First-principles data

r2SCAN on HSE06 geometries run on baddeleyite-type hafnium oxide, substitutional Tc impurity at the Hf site, +1 charge state, S = 1, near-C1 symmetry finished: total spin-up minus spin-down population of the Hf atoms = 0.03 electrons, total spin-up minus spin-down population of the O atoms = 0.41 electrons, total spin-up minus spin-down population of the Tc atoms = 1.56 electrons